{"formula": "decomposition of adsorbed Rh(CH2CHCH2)(CO) to adsorbed Rh(CH2CHCH2) and adsorbed CO on the Rh(211) surface", "xc": "harmonic transition-state theory on r2SCAN+rVV10//rev-vdW-DF2", "remark": "the same calculation in rev-vdW-DF2 missed its lab check on barriers; the saddle is mainly another motion than the bond's breaking; the slab's lower magnetic state isn't used", "log10 of the forward rate constant in s⁻¹ at 200 °C": 8.5, "log10 of the forward rate constant in s⁻¹ at 300 °C": 9.2, "log10 of the forward rate constant in s⁻¹ at 400 °C": 9.7, "log10 of the reverse rate constant in s⁻¹ at 300 °C, per site at unit coverages": 8.7}
{"formula": "Si(100)-2×1 saturated with one NH2 and one H per dimer (NH2 groups aligned on one side of the row)", "case": "band of the Si-N stretch of NH2 bonded to Si (mixed with the motion of the slab's own bonds; 4 modes per cell), 1.2 nm² surface cell", "xc": "rev-vdW-DF2", "remark": "not checked against measurements", "per-cell infrared absorption intensity for light polarized normal to the surface [km/mol]": 35}
{"formula": "amorphous SiO2 with 4.1×10¹⁴ OH/cm²", "case": "reaction O-H* + O-Hf(C5H5)(NMe2)2* → (O)2Hf(C5H5)(NMe2)* + HNMe2 (later ligand exchange; following O-H* + HfCp(NMe2)3 → O-Hf(C5H5)(NMe2)2* + HNMe2; the grafted Hf is bonded to one O of the surface), 1.45 nm² supercell", "xc": "HSE06-D3(BJ)//r2SCAN+rVV10", "remark": "not checked against measurements; one patch of a glass that a learned potential made", "energy change of reaction, final state = separated products [eV]": 0.14, "E_rxn, adsorbed final state, no desorption [eV]": -0.38, "energy required to desorb the gaseous product [eV]": 0.53}
{"formula": "the reaction HCl* + O* → OH* + Cl* on Si-terminated C54-TiSi2(111)", "xc": "harmonic transition-state theory on rev-vdW-DF2", "remark": "this method missed its lab check on barriers; a lower minimum lies just before the saddle", "base-10 logarithm of the per-site forward rate constant in s⁻¹ at 200 °C and unit coverages": 12.5, "base-10 logarithm of the per-site forward rate constant in s⁻¹ at 300 °C and unit coverages": 12.3, "base-10 logarithm of the per-site forward rate constant in s⁻¹ at 400 °C and unit coverages": 12.2}
{"formula": "amorphous HfO2 with 6.7 OH per nm²", "case": "tetrakis(tert-butoxo)hafnium adsorbed on a full inhibitor layer of butanethiol (bound by BuSH + OH* → C4H9S* + H2O; 3.3 per nm²), 1.19 nm² cell, gas at 10 Pa", "xc": "transition-state theory on HSE06-D3(BJ)//r2SCAN+rVV10", "remark": "not checked against measurements; crowded by its periodic images; one patch of a glass that a learned potential made; with estimated vibrations", "log₁₀ of the equilibrium fractional surface coverage of the undissociated molecule at 250 °C, reactions excluded": -7.2}
{"formula": "amorphous In-Zn mixed oxide with a molar In-to-Zn ratio of 1:5", "case": "Zn atom (neighbours O at 1.93, 1.96, 1.97 and 2.02 Å; nearest metal Zn at 2.97 Å; 2.41 Å from the defect) at interstitial H (charge 0; as H on metal; nearest metals Zn at 1.7 Å, Zn at 1.7 Å, Zn at 2.4 Å, Zn at 2.5 Å and Zn at 2.9 Å)", "xc": "DFT-r2SCAN", "remark": "a learned potential made the glass; the structure isn't a minimum in HSE06; this form is never the stable one in HSE06", "s-like net spin within the atom's PAW radius [electrons]": -0.002, "p-orbital spin population in the atom's PAW sphere [electrons]": -0.002, "local d spin magnetization in the PAW sphere [electrons]": 0.007}
{"formula": "clean RuAl(110) slab", "case": "surface Al atom (bonded to 6 Ru and 3 Al, and to O of the adsorbate; 0.1 Å above the adsorbate-free surface's top heavy atom) beside intact adsorbed COS, surface coverage 1.00 nm⁻²", "xc": "PBEsol ΔSCF on r2SCAN+rVV10 geometries", "remark": "its lab check passed, but had no case like this; at best metastable, as a reacted form is lower", "Al 2p3/2 BE shift from the substrate signal [eV]": 0.76}
{"formula": "Se adsorbed on free-standing single-layer 2H-WS2", "xc": "r2SCAN+rVV10", "remark": "not checked against measurements", "charge-neutral formation energy relative to the elemental solid of Se [eV]": 1.34}
{"formula": "InGaZnO4 (amorphous, quench rate = 3 K/ps)", "case": "O atom (bonded to 2 In and 1 Ga at 1.84 to 2.17 Å), no defects, quench #1", "xc": "DFT-r2SCAN", "remark": "such values missed their lab check; a learned potential made the glass", "C_Q(¹⁷O) [MHz]": 5.22, "asymmetry parameter of the nuclear quadrupole interaction": 0.57}
{"formula": "CoSi(100) slab with one Hf atom substituted at the Si site 3.0 Å below its Co/Si-terminated surface", "xc": "BEEF-vdW on rescaled rev-vdW-DF2 geometries", "remark": "the same calculation in rev-vdW-DF2 missed its lab check on pure metals", "energy of segregation from the corresponding site 4.4 Å deep to this site (negative if favorable) [eV]": -0.12}
{"formula": "α-Al2O3 (surface orientation (0001), no adsorbates)", "case": "ordered monolayer of the thiol C2H6S (R-SH → RS* + H*, R = ethyl, H* on a surface anion), 3.41 molecules/nm², 2 per cell", "xc": "optB88-vdW on rev-vdW-DF2 geometries", "remark": "not checked against measurements", "reaction energy per molecule relative to the uncoated surface and gas-phase molecules (negative = favorable) [eV]": -1.69}
{"formula": "amorphous Si3N4 surface with 4.3 NH2 and 4.3 NH groups per nm²", "case": "Si atom (in C3H9Si; bonded to 3 C, and to N of the surface) of reacted SiHMe3 (split into C3H9Si (on N) and H (on Si)), surface coverage 0.86 nm⁻²", "xc": "r2SCAN ΔSCF on r2SCAN+rVV10 geometries", "remark": "its lab check passed, but had no case like this; one small patch, and a learned potential made the glass; the surface is metastable, as it has a lower form; other products may be lower", "Si 2p3/2 core ionization energy (relative to the vacuum level of the surface with no adsorbate, calibrated using one experimental peak) [eV]": 104.72, "Si 2p3/2 BE shift from the substrate signal [eV]": -0.52, "initial-state term of ΔE_B(Si 2p3/2) relative to the substrate line [eV]": -0.96, "final-state (screening) contribution to the Si 2p3/2 binding energy shift from the substrate line [eV]": 0.44}
{"formula": "reaction Mo((CH3)3CN)2(N(CH3)2)2* → Mo((CH3)3CN)2(CH3NCH2)(N(CH3)2)* + H* on Mo/N-terminated β-Mo2N(001)", "xc": "r2SCAN+rVV10//rev-vdW-DF2", "remark": "this method puts whole depositions too far uphill; the program warned about an electronic state", "reaction energy at infinite separation of the adsorbed species [eV]": -0.10}
{"formula": "amorphous TiO2 with 4.1 OH per nm²", "case": "H2O adsorbed on a full inhibitor layer of acetic acid (bound by AcOH + OH* → C2H3O2* + H2O; 4.1 per nm²), 1.46 nm² cell", "xc": "transition-state theory on HSE06-D3(BJ)//r2SCAN+rVV10", "remark": "r2SCAN+rVV10 missed its lab check on layers' densities and losses; includes a rearrangement of the surface; one patch of a glass that a learned potential made", "Arrhenius E_a for molecular desorption at 250 °C [eV]": 0.60, "log10(k_des/s⁻¹) for molecular desorption at 150 °C": 10.2, "log10(k_des/s⁻¹) for molecular desorption at 250 °C": 11.6, "log10(k_des/s⁻¹) for molecular desorption at 350 °C": 12.5, "log10(k_des/s⁻¹) for molecular desorption at 450 °C": 13.2}
{"formula": "Cl substituting for Si at the (101) twin boundary in MnP-type NiSi", "case": "one solute atom per 1.01 nm²", "xc": "DFT-r2SCAN", "remark": "not checked against measurements; the fracture surfaces are metastable", "Rice-Wang embrittlement energy per solute atom, signed negative for embrittlers and positive for cohesion enhancers, solute at its lowest-energy site on either fracture surface [eV]": -3.36, "ΔW_sep (solute at its lowest-energy fracture-surface site) [J/m²]": -0.53, "segregation energy at the free surface for the solute in its preferred site on either fracture surface, zero at a substitutional site in bulk NiSi (negative = segregates) [eV]": -3.99}
{"formula": "aqueous cleavage of the Si-C bond of Si(OH)3-CH=CH2 (a cluster model of a low-k film, as made or after a plasma) by HF", "case": "associative pathway, 3 additional explicit waters, etchant concentration 1 mol/L", "xc": "ωB97M-V/C-PCM//B3LYP-D4", "remark": "this method missed its lab check", "reactant-complex free energy at 25 °C, referenced to the free reactants [kJ/mol]": 18.1, "activation free energy ΔG‡ from the isolated reactants to TS1 at 25 °C (H transfer with formation of the Si-F bond) [kJ/mol]": 69.8, "ΔG_IM relative to the sum of the isolated reactants (adduct intermediate, T = 25 °C) [kJ/mol]": 66.3, "ΔG_TS2 relative to the free reactants (Si-C breaking with H transfer, T = 25 °C) [kJ/mol]": 143.1, "free energy of the product complex with respect to the isolated reactants at 25 °C [kJ/mol]": -94.1}